We ran DFT-r2SCAN on interstitial Pd diffusion in cubic scandia [Ia-3, no. 206] (path: the lowest for long-range travel, charge 0) (remark: a rival form or path lies close; not checked against measurements) and found that its lowest principal component of the activation elastic dipole tensor, transition state minus the orientation average of the ground state (positive if the crystal expands) is -3.3 eV, its middle eigenvalue of ΔP = P$_{saddle}$ − ⟨P$_{ground}$ state⟩, with ⟨ ⟩ the average over orientations (positive for lattice expansion) is 3.7 eV and its maximum eigenvalue of the elastic dipole difference P$_{saddle}$ − ⟨P$_{gs}$⟩, with ⟨ ⟩ the average over orientations (positive = expansive) is 13.4 eV.
We ran DFT-PBEsol on Be migration by the interstitial mechanism in zinc-blende GaAs [F-43m] (path: the lowest for long-range travel, charge +2) (remark: the same calculation in r2SCAN missed its lab check) and found that its lowest principal component of the activation elastic dipole tensor, transition state minus the orientation average of the ground state (positive if the crystal expands) is -1.8 eV, its middle eigenvalue of ΔP = P$_{saddle}$ − ⟨P$_{ground}$ state⟩, with ⟨ ⟩ the average over orientations (positive for lattice expansion) is -1.7 eV and its maximum eigenvalue of the elastic dipole difference P$_{saddle}$ − ⟨P$_{gs}$⟩, with ⟨ ⟩ the average over orientations (positive = expansive) is 1.7 eV.